Task: estimate the HSE06 result for ZnPbAs₂ [I-42d] (under 2 GPa pressure).
Answer: density of states within about 0.2 eV of the Fermi level 0.007 states/eV per atom

Task: estimate the LDA result for LaPtGe₃ [I4mm] (+3% axial strain in the [001] direction).
Answer: density of states within about 0.2 eV of the Fermi level 0.274 states/eV per atom

Task: estimate the LDA result for TaCrSiC3 [P3m1] (on the lattice of TaMoSiC3).
Answer: density of states within about 0.2 eV of the Fermi level 0.487 states/eV per atom, spin polarisation near the Fermi level 22.69 % and largest spin moment on one atom 1.650 μB

Task: estimate the HSE06 result for MnCo₄Ga₃ [R-3m] (-3.6% biaxial strain parallel to (0001)) (remark: doubtful: the run may have ended in a false, metastable or unconverged electronic or spin state).
Answer: density of states within about 0.2 eV of the Fermi level 0.571 states/eV per atom, spin polarisation near the Fermi level -57.15 %, largest spin moment on one atom 3.844 μB, energy relative to the unstrained cell 28.92 meV/atom and mean in-plane stress, positive in tension -6.530 GPa